First-principles data

1. monoclinic AgNiI<sub>4</sub> in C2, no. 5: DFT-PBEsol volume 33.5 Å³/atom